First-principles data

Q: What does RPBE give for a (110) slab of Cr₄FeZnO₈ in F4̄3m?
A: The adsorption energy of intact CO₂ (RPBE) is -0.18 eV.

Task: estimate the RPBE result for a (101̄1) slab of Pd₆Ca₂Si in R3̄m.
Answer: adsorption energy of intact CO₂ (RPBE) -0.30 eV

Q: What does RPBE give for a (110) slab of CrAlFeO₄ in Imma?
A: The adsorption energy of intact CO₂ (RPBE) is -0.11 eV.

Task: estimate the RPBE result for a (110) slab of Heusler SnPd₂Y.
Answer: adsorption energy of intact CO₂ (RPBE) -1.28 eV